[PBEsol ΔSCF on HSE06 geometries] Al2O3 on (110)-oriented In0.5Ga0.5As, As atom (bonded to 2 Ga at 2.46 Å and 1 In at 2.67 Å; 2.5 Å from the defect's centre; 0.5 Å into the In0.5Ga0.5As from the interface) at a Ga dangling bond (backed by three As) (charge +1; 1.3 Å into the In0.5Ga0.5As from the interface) in a stack (remark: atoms' shifts narrowly missed their lab check; one small model of the interface; the alloy is an ordered stand-in): As 3d XPS peak shift towards higher binding energy from the mean peak position inside defect-free In0.5Ga0.5As = 0.18 eV, arsenic 3d chemical shift excluding final-state screening, referred to the average photoemission line inside the In0.5Ga0.5As without the defect = 0.15 eV, As 3d final-state shift vs. the average peak position in the interior of the pristine In0.5Ga0.5As = 0.03 eV
[r2SCAN ΔSCF] GaAs, silicon–vacancy complex (Si(Ga)–V(Ga)), charge -2, atom: As with 1 Si at 2.36 Å and 2 Ga at 2.46 Å, 2.3 Å from the defect (remark: such values missed their lab check; one k-point can split like atoms by about 0.3 eV): As 3d binding energy shift with respect to the pristine bulk = -0.71 eV, As 3d initial-state CLS vs. defect-free bulk = -0.73 eV, final-state contribution to the As 3d core-level shift relative to the perfect crystal = 0.02 eV
[r2SCAN ΔSCF] cubic BAs, arsenic on the boron site, charge 0, atom: As with 3 B at 2.05 Å and 1 As at 2.40 Å, bonded to the defect's own As (remark: such values missed their lab check; less sure, as charge may have moved towards the hole): As 3d binding energy shift with respect to the pristine bulk = -0.02 eV, final-state contribution to the As 3d core-level shift relative to the perfect crystal = -0.42 eV